DFT results

Y-doped layered hexagonal GaN (16.7% of cation sites, layers held flat) (-2% biaxial strain relative to the wurtzite phase's (0001) plane, one Ga40Y8N48 SQS cell) was studied in LDA (remark: the same calculation in HSE06 missed its lab check), where its calculated energy gap (counting any defect levels) equals 1.72 eV.
HfO2:Sr (Pca2₁, 3.12% cation-site substitution, 1.56% of O sites vacant for charge balance) ((111) film with εxx = εyy = 0% in the film plane, one Hf31SrO63 SQS supercell, all polar units switched together via the tetragonal phase) was studied in HSE06 on r2SCAN+rVV10 geometries (remark: the tetragonal structure is distorted), where its calculated energy gap (at the transition state) equals 5.87 eV.
Within HSE06 on r2SCAN+rVV10 geometries, wurtzite ZnO alloyed with Ca at 8.33% of the cation sites (zero external stress, single Zn44Ca4O48 SQS cell, lowest-lying free (unconstrained) switching path found, 48-f.u. cell) is found to have a calculated energy gap (at the transition state) of 2.81 eV.
Pca21-phase ZrO2 with Ce on 6.25% of cation sites, the Ce dopants taking adjacent cation planes normal to the polar phase's c axis in succession (Zr30Ce2O64 supercell, zero stress) was studied in r²SCAN (remark: not checked against measurements), where its calculated energy gap (counting any defect levels) equals 2.35 eV.
Gd-doped layered hexagonal AlN (16.7% of cation sites, layers held flat) (-3% biaxial strain relative to the wurtzite phase's (0001) plane, one Al40Gd8N48 SQS cell) was studied in HSE06 on r2SCAN+rVV10 geometries (remark: this method missed its lab check; 4f levels left out), where its calculated energy gap (counting any defect levels) equals 2.63 eV.
vacancy-compensated La-doped Hf0.5Zr0.5O2 (monoclinic, P21/c) with 6.25% La on cation sites and 1.56% vacancies on O sites (epitaxially strained to the (111) plane of the polar phase at +1% biaxial strain, in its own lowest-energy orientation, single Hf15Zr15La2O63 SQS) was studied in HSE06 on r2SCAN+rVV10 geometries (remark: not checked against measurements), where its calculated energy gap (counting any defect levels) equals 5.03 eV.
Within HSE06 on r2SCAN+rVV10 geometries, an antiparallel bilayer of SnSe2 on ZrSe2 in AbC BaC stacking (sites lettered from the bottom, anions in capitals, strained to a common lattice) (remark: not checked against measurements) is found to have a calculated energy gap of 1.12 eV.
defective monoclinic HfO2 (P21/c) containing non-charge-compensated O vacancies, 4.69% of O sites (Hf32O61 supercell, zero stress) was studied in HSE06 (remark: not checked against measurements), where its calculated energy gap (counting any defect levels) equals 1.79 eV.